Calculated properties

hexagonal CSi [P6₃mc], 4H phase, strain applied normal to the (112̄0) plane with in-plane lattice vectors fixed | r2SCAN | length of the most stretched Si–C bond at 0% tensile strain 1.885 Å | length of the most stretched Si–C bond at 1.2% tensile strain 1.897 Å | length of the most stretched Si–C bond at 3% tensile strain 1.915 Å | length of the most stretched Si–C bond at 6% tensile strain 1.949 Å | length of the most stretched Si–C bond at 9% tensile strain 1.984 Å | length of the most stretched Si–C bond at 12% tensile strain 2.022 Å